Computed values

Task: estimate the HSE06 result for SnC2N2Se2 (P-1) (at 2 GPa).
Answer: computed band gap 2.80 eV

Q: What does HSE06+D3 give for TiSeS4 (P2/m) (-1.2% biaxial strain in the (100) plane)?
A: The computed band gap is 1.05 eV.

Task: estimate the rev-vdW-DF2 result for C6H10Cl4N4Pt (P-1).
Answer: computed band gap 2.22 eV

Task: estimate the HISS result for Ti2ZrRuN4 (titanium zirconium ruthenium nitride) (P-6m2) (cell parameters taken from Ti2MoRuN4).
Answer: computed band gap 0.00 eV

Task: estimate the mBEEF result for the La-Ru-Rh-Pt compound LaRuRhPt3 (Imma).
Answer: computed band gap 0.00 eV

Q: What does HSE06+D3 give for Bi2Si3O9 (P63/m)?
A: The computed band gap is 5.17 eV.

Q: What does HSE06 give for TaVO5 (tantalum vanadium oxide) (Pmc21)?
A: The computed band gap is 2.99 eV.

Q: What does rMGGAC give for RbBrCl2 (R-3m) (-2% biaxial strain in the (0001) plane)?
A: The computed band gap is 3.20 eV.